hafnium germanide Hf3Ge2 (P4/mbm, #127), (001)-plane biaxial strain: -3.6%, cell clamped out of plane by HSEsol+SOC => electronic density of states near the Fermi level (within about 0.2 eV) 0.461 states/eV per atom
magnesium manganese selenide MgMnSe2 (P4/mmm, #123), P = 10 GPa by DFT (PBEsol) (remark: not the ground state) => unit-cell edge length a 3.638 Å, unit cell dimension c 15.47 Å, density 5.769 g/cm3, average nearest-neighbor distance ⟨dNN⟩ 2.542 Å, minimum distance from Mn to its nearest neighbors 2.511 Å, longest Mn bond length in the first coordination shell 2.573 Å
ordered Mg0.5Hg0.5Se0.5Te0.5 (Pmm2, #25) by DFT (PBEsol) => softest optical mode frequency at q = 0 (negative if unstable) 27.52 1/cm
magnesium cyanamide (R-3m, #166), under uniaxial strain of -3% in the [0001] direction by vdW-DF-cx => harmonic mean of the directional hole effective masses 1.202 m₀, strain energy per atom 10.60 meV per atom, uniaxial stress (tension positive) -9.926 GPa
Nb3Ir4Ge4 (Immm) by SevenNet-l3i5 (machine-learned potential) => softest optical mode frequency at q = 0 (negative if unstable) -43.07 1/cm
Ta2GaC MAX phase (P63/mmc), +2.25% uniaxial strain along [1-100], other dimensions held by r2SCAN meta-GGA => electronic density of states near the Fermi level (within about 0.2 eV) 0.382 states/eV per atom, strain energy per atom 7.539 meV per atom, uniaxial stress (tension positive) 7.201 GPa
lithium calcium lead chloride Li2CaPbCl6 (R3, #146), under uniaxial strain of +3% in the [0001] direction by HSE06 hybrid DFT => CBM effective mass 1.08 m₀
intermetallic Ni4FeGa5 (P4/mmm, #123), in the unit cell of Ru4FeGa5 by r2SCAN meta-GGA => electronic density of states near the Fermi level (within about 0.2 eV) 0.520 states/eV per atom
CoAsO4 (Pnc2) by GW (G0W0@HSE06) => calculated minimum direct band gap 3.912 eV
intermetallic Sc4TiMnCo6 (P-3m1, #164) by DFT (PBEsol) => mean atomic volume 13.4 A^3/atom
CuAl2-type iron digermanide by rVV10 => mean atomic volume 14.9 A^3/atom
intermetallic NiPdSn8 (C222, #21) by r2SCAN meta-GGA => formation energy -0.08 eV atom⁻¹